DFT results

Ag3LiO2 (Ibam)
functional: r²SCAN+rVV10
bulk modulus B: 86 GPa

Zn2CuPt2Pd (P4/mmm)
functional: r²SCAN
bulk modulus B: 185 GPa

Ga2PdDy (Cmcm)
functional: PBE
bulk modulus B: 97 GPa

PdAu3Sb2 (R-3m)
functional: r²SCAN
bulk modulus B: 63 GPa

Ga2NiCoGe (P3m1)
functional: r²SCAN
bulk modulus B: 151 GPa

NdCrB2S (P3m1)
functional: PBE
bulk modulus B: 132 GPa

TlF3 (Pnma)
functional: r²SCAN+rVV10
bulk modulus B: 83 GPa

TiAlRbO4 (P21/m)
functional: r²SCAN+rVV10
bulk modulus B: 94 GPa

ordered K0.5Na0.5Si4 (P2/m)
functional: r²SCAN+rVV10
bulk modulus B: 33 GPa

SnGe2O6 (P42/mnm)
functional: r²SCAN
bulk modulus B: 234 GPa

YAlSi (I41md)
functional: r²SCAN
bulk modulus B: 92 GPa

IrMo2B2 (Pnnm), no spin
functional: r²SCAN
bulk modulus B: 326 GPa

PdF2 (Pbcn)
functional: r²SCAN
bulk modulus B: 92 GPa

AlGeMoO6 (Cmmm)
functional: r²SCAN+U
bulk modulus B: 251 GPa

AlMg2BiO6 (C2/m)
functional: r²SCAN
bulk modulus B: 112 GPa

KTaO5Te (C2/m)
functional: r²SCAN
bulk modulus B: 31 GPa

BaMgPt (Pnma)
functional: PBE
bulk modulus B: 36 GPa

Ni3Lu4O9 (P-1)
functional: r²SCAN
bulk modulus B: 157 GPa

trirutile-type MgBi2O6
functional: r²SCAN+rVV10
bulk modulus B: 147 GPa

orthorhombic CaCl2 (Pnnm)
functional: r²SCAN
bulk modulus B: 24 GPa

LaB7C (P-3m1)
functional: r²SCAN
bulk modulus B: 186 GPa

NiSn(BO3)2 (R-3)
functional: r²SCAN+U
bulk modulus B: 176 GPa

Ga2CuO4 (I41/amd)
functional: r²SCAN+rVV10
bulk modulus B: 190 GPa

SnHfS3 (Pnma)
functional: r²SCAN
bulk modulus B: 23 GPa

WLi4O5 (I4/m)
functional: r²SCAN
bulk modulus B: 92 GPa

YLiK2F6 (Fm-3m)
functional: r²SCAN
bulk modulus B: 46 GPa

PbTlPd (P4/mbm), no spin
functional: r²SCAN+rVV10
bulk modulus B: 77 GPa

Tl3HfLu4 (I4/mcm)
functional: r²SCAN
bulk modulus B: 73 GPa

Be3Ir2Lu (P6/mmm)
functional: r²SCAN
bulk modulus B: 163 GPa

Sc2RuSi2 (C2/m)
functional: r²SCAN
bulk modulus B: 129 GPa

PbAuCs3Ge3 (Pmm2)
functional: r²SCAN+rVV10
bulk modulus B: 19 GPa

Sn2Au2Ag (P-3m1), no spin
functional: r²SCAN
bulk modulus B: 78 GPa